Within harmonic transition-state theory on r2SCAN+rVV10//rev-vdW-DF2, the reaction Rh(C2H4)2(acac)* → Rh(C2H4)2* + acac* on Rh(111) precovered with 10.2 O per nm² (1.57 nm² cell, acac: acetylacetonate) (remark: the same calculation in rev-vdW-DF2 missed its lab check on clean surfaces' barriers; the energy of spin polarization is rev-vdW-DF2's; the slab's lower magnetic state isn't used; may be too fast, as any rise to the separated fragments isn't counted) is found to have a log10 of the reactive sticking probability at 300 °C, assuming no blocking by the layer of -6.0.
HI(ads) → H(ads) + I(ads) over Mo(110) at 3.6 nm⁻² PF3 precoverage (supercell area of 1.12 nm²) was studied in harmonic transition-state theory on optB88-vdW//rev-vdW-DF2 (remark: the same calculation in rev-vdW-DF2 missed its lab check on clean surfaces' barriers; any barrier to entering the layer is left out; the saddle is mainly another motion than the bond's breaking), where its log10 of the reactive sticking probability at 300 °C, assuming no blocking by the layer equals 0.0.